[r2SCAN] Nb2VC2 (R-3m), (01-15) surface: vacuum work function = 4.3 eV
[r2SCAN] LiRuIn2 (Fm-3m), (331) face: vacuum work function = 4.0 eV
[r2SCAN] Hf2NbAl (Cmcm), (110) face: vacuum work function = 3.9 eV
[r2SCAN] LaPd2In2 (P21/m), (111) face: vacuum work function = 3.8 eV
[r2SCAN] PrNiBi2 (P4/nmm), (113) face, no spin: vacuum work function = 3.8 eV
[r2SCAN] BaMg11 (I41/amd), (100) face: vacuum work function = 3.2 eV
[r2SCAN+rVV10] La2SnTe (I41/amd), (100) face: vacuum work function = 3.6 eV
[r2SCAN+rVV10] Zr2Se (P63/mmc), (0001) face: vacuum work function = 4.9 eV
[r2SCAN] Hf3NiGe3 (C2/m), (001) surface, no spin: vacuum work function = 4.0 eV
[PBEsol] Y3In (P63/mmc), (0001) surface: vacuum work function = 3.5 eV
[r2SCAN] BaMg6Si2 (P4/mmm), (102) face: vacuum work function = 3.2 eV
[r2SCAN] D022 TaPd3 (I4/mmm), (001) surface: vacuum work function = 4.2 eV
[r2SCAN] YZr4Ru5 (R-3m), (11-20) face: vacuum work function = 4.0 eV
[r2SCAN] antiperovskite manganese copper nitride (Pm-3m), (111) face: vacuum work function = 4.6 eV
[r2SCAN] Zr2Zn2In (P4/mbm), (100) face: vacuum work function = 3.8 eV
[r2SCAN] α-zirconium monosilicide (Pnma), (110) face: vacuum work function = 3.7 eV
[r2SCAN] ScHf4N5 (Immm), (010) face: vacuum work function = 2.0 eV
[r2SCAN] μ-W6Fe7, (20-25) face: vacuum work function = 4.5 eV
[r2SCAN] PrNi2Bi2 (P4/nmm), (100) face, no spin: vacuum work function = 3.9 eV
[r2SCAN] Sc2Al (P63/mmc), (11-24) surface: vacuum work function = 3.7 eV
[r2SCAN] Mn5Al (Cmmm), (100) face: vacuum work function = 4.3 eV
[r2SCAN+rVV10] Y6GaTe3Se2 (C2/m), (10-1) surface: vacuum work function = 3.1 eV
[r2SCAN] TiVTc2 (Fm-3m), (331) surface: vacuum work function = 4.2 eV
[PBEsol] SrRh3Sb2 (C2/m), (201) face: vacuum work function = 2.9 eV
[r2SCAN] La3Al2Sn2 (Immm), (001) face: vacuum work function = 2.2 eV
[r2SCAN] ZrSb (P63/mmc), (10-10) face: vacuum work function = 4.2 eV
[r2SCAN] LaMgCu2 (P63/mmc), (10-10) face: vacuum work function = 3.3 eV
[r2SCAN] TiCoPt (Cmcm), (131) face: vacuum work function = 4.6 eV
[r2SCAN+rVV10] Hf2Pt3 (I4/mmm), (114) face: vacuum work function = 4.1 eV
[r2SCAN] Pr2ScSi2 (P4/mbm), (110) face: vacuum work function = 2.9 eV
[r2SCAN] Th4Ge3N2 (C2/m), (20-3) face: vacuum work function = 3.6 eV
[r2SCAN] V2TcRu (Fm-3m), (211) face: vacuum work function = 4.1 eV